First-principles data

Within DFT (PBEsol), ZnO, layered hexagonal, buckling suppressed by constraint, Be dopant on 25% of cation sites (epitaxially strained to the (0001) plane of the wurtzite phase at +1% biaxial strain, single Zn₃₆Be₁₂O₄₈ SQS) (remark: the same calculation in HSE06 missed its lab check) is found to have a calculated band gap E_g (counting any defect levels) of 1.65 eV. He diffusing interstitially in Ti₅Si₃ (P6₃/mcm) (parallel to [001], where diffusion is fastest) was studied in PBEsol + harmonic transition-state theory on rescaled r2SCAN geometries and vibrations (remark: not checked against measurements), where its log₁₀ D (D in m²/s) at 100 °C equals -10.4, its log₁₀ D (D in m²/s) at 400 °C equals -7.8, its log₁₀ D (D in m²/s) at 800 °C equals -6.6, its activation energy for diffusion from the Arrhenius slope at 400 °C equals 0.43 eV and its log10 of the diffusion pre-exponential factor D_0 (m²/s) at 400 °C equals -4.6. the gas-phase reaction of Pt(CH₃)₂(CO) with CH₄ giving the oxidative-addition product PtH(CH₃)₃(CO) was studied in ωB97X-D3(BJ) (remark: a species has a lower, rearranged form), where its interatomic distance of the former C–H bond in the product equals 2.50 Å, its Mayer bond order (MBO) of the cleaved C–H bond in the product equals 0.06, its r(Pt–C) for the bond formed in the product equals 2.13 Å, its Pt–C Mayer bond order in the product (new bond) equals 0.82, its r(Pt–H) for the bond formed in the product equals 1.58 Å and its Pt–H Mayer bond order in the product (new bond) equals 0.86. Within r2SCAN ΔSCF, the Zn_Ga–Ge_Ga pair in wurtzite GaN (P6₃mc) (charge 0, atom: Ge with 4 N at 1.85 to 1.89 Å, part of the defect) (remark: such values missed their lab check) is found to have a Ge 2p core-level shift with respect to Ge_Ga in the +1 charge state of -0.51 eV, an initial-state contribution to the Ge 2p core-level shift relative to substitutional Ge on the Ga site in charge state +1 of -0.51 eV and a core-hole screening contribution to the Ge 2p binding-energy shift with respect to substitutional Ge_Ga with charge +1 of 0.00 eV. amorphous Ta48Si12C40 (melt-quenched) was studied in DFT (PBEsol) (remark: some light atoms bonded to each other; a learned potential made the glass), where its D(E_F) equals 0.35 states/(eV atom). Within PBEsol ΔSCF on r2SCAN+rVV10 geometries, a C atom (in C6MoO5; bonded to Mo, and to 3 Al of the surface) of reacted Mo(CO)6 (split into C6MoO5 (on Al) and O (on Al)) on bare Al(111) surface (θ = 0.91 nm⁻²) (remark: its lab check passed, but had no case like this; other products may be lower) is found to have an E_B(C 1s) (E_F = 0, calibrated to one experimental line) of 281.84 eV. The Cuᵢ–S_O pair in monoclinic HfO₂ (charge +1, on the O site with 3 Hf at 2.04 to 2.14 Å, atom: Hf with 6 O at 2.06 to 2.31 Å, 1 S at 2.43 Å and 1 Cu at 2.66 Å, 2.4 Å from the defect) was studied in HSE06 ΔSCF on r2SCAN geometries (remark: such values missed their lab check, which had only other elements; the frozen core may make Hf's shifts 10 to 20% too large), where its Hf 4f binding energy shift with respect to the pristine bulk equals -0.05 eV. Within HISS, a Na_In center in cubic In₂O₃ (In site, CN = 6 (O), d_avg = 2.19 Å, M = 1 μB (q = +1), 0 μB (q = 0)) (remark: the same atoms are lower as another defect) is found to have a configuration coordinate displacement ΔQ for the +1/0 transition of 3.22 amu^½ Å and a maximum displacement of any atom between the q = +1 and q = 0 geometries of 0.21 Å. Within r2SCAN+rVV10//rev-vdW-DF2, Si₃H₈* → SiH₃SiH₂SiH₂* + H* on Si-terminated C54-TiSi₂(111) with preadsorbed C₆H₆ at 1.7 nm⁻² (slab area 1.82 × 10⁻¹⁴ cm² per cell) (remark: the same calculation in rev-vdW-DF2 missed its lab check on clean surfaces' barriers; an adsorbed state may be short-lived; the saddle is mainly another motion than the bond's breaking) is found to have a transition-state energy relative to the separately adsorbed products of 0.46 eV. w-ZnO with 2.08% Ce and 2.08% compensating vacancies on the cation sublattice (fully relaxed, one Zn₄₆CeO₄₈ SQS, lowest unconstrained polarization switching pathway found for 48 f.u.) was studied in r2SCAN+rVV10, where its saddle-point volume per cation site equals 23.97 Å3, its lattice parameter ratio c/a of the transition-state structure equals 1.626 and its calculated band gap E_g (at the transition state) equals 1.22 eV. A vanadium substitutional on Si in 3C-SiC (spin magnetic moments of 1 and 2 μB in charge states 0 and -1, respectively) was studied in hybrid DFT (HSE06) (remark: such values missed their lab check), where its PL FWHM (0 K, hole capture, initial charge -1) equals 0.42 eV. An In atom (bonded to 6 O; 2.81 Å from the defect) at interstitial H (charge -1; as a hydroxyl; nearest metals Ga at 2.3 Å, Zn at 2.5 Å, In at 2.6 Å, In at 2.8 Å and Zn at 2.8 Å) in amorphous InGaZnO_x (In/Ga/Zn molar ratio 3/1/2) was studied in DFT (r2SCAN) (remark: not checked against measurements; a learned potential made the glass; it may ionize in a larger cell; metals trap two of the electrons, and in HSE06 such forms are almost never as stable as charge +1; without the cell's charged background, about 0.2 eV higher per unit of positive charge; with the core hole its sign may differ), where its initial-state In 1s core-level binding energy shift relative to the In average in the defect-free film equals 0.08 eV and its In 1s binding energy shift without final-state effects, relative to the same atom in the absence of the defect equals 0.14 eV. ethylcyclopentadienyl dissociation to cyclo[C(CHCH₃)CHCHCHCH] + H (all species adsorbed on Rh(100)) was studied in RPBE//rev-vdW-DF2 (remark: not checked against measurements), where its ΔE_rxn (species adsorbed separately) equals -0.15 eV. A Hᵢ center in ZrSiO₄ (I4₁/amd) (spin magnetic moments of 1 and 0 μB in charge states 0 and -1, respectively, metastable in charge state 0) was studied in HSE06 + one-dimensional multiphonon theory (remark: one charge is never the lowest (negative U); one vibration describes it poorly; other routes probably dominate; such values missed their lab check badly, and real capture can be far faster), where its direct MPE hole capture cross section at room temperature (initial charge -1) equals 2.6e-17 cm², its direct MPE hole capture cross section at 150 K (initial charge -1) equals 2.4e-17 cm², its direct MPE hole capture cross section at 450 K (initial charge -1) equals 5e-17 cm², its direct multiphonon rate coefficient for hole capture at room temperature into the defect with initial charge q = -1 equals 1.6e-10 cm³/s and its E_a(σ_p) near 300 K, q = -1 before capture equals 0.03 eV. [Pt(C₂H₃N₃)₂(H₂O)₂]²⁺(aq) (square planar, singlet, ligand bound by 2 ring N, protonated at ring N ×2; ligand, in any protonation state: 1,2,4-triazole) was studied in B3LYP-D4/C-PCM with no outer waters, where its O-H bond distance (most positive H) equals 0.975 Å, its zero-point energy equals 464.3 kJ mol⁻¹ and its Pt coordination number equals 4. Within HSE06 on r2SCAN geometries, a Ga atom (bonded to 4 O; 2.80 Å from the defect) at an O vacancy holding two H (charge +2; as one H on metal and a hydroxyl; the missing O was bonded to 2 Ga and 2 Zn; nearest metals Zn at 1.5 Å, Ga at 1.9 Å, Zn at 2.2 Å, Ga at 2.3 Å and Ga at 3.3 Å) in amorphous InGaZnO_x (In/Ga/Zn molar ratio 1/3/2) (remark: such values missed their lab check; a learned potential made the glass; the sign means little, as η is near 1) is found to have a ⁷¹Ga C_Q of 17.5 MHz.